Task: estimate the r2SCAN+rVV10 with HSE06 band edges result for a carbon-for-sulfur substitution in molybdenite (molybdenum disulphide) (space group P6_3/mmc) (at the chemical-potential limit giving the lowest formation energy, Δμ(C) = 0 eV, Δμ(S) = -1.3 eV (elemental references)) (remark: the defect may not keep this charge in a larger cell; not checked against measurements).
Answer: formation energy with Fermi level at valence band top (charge -2) 5.18 eV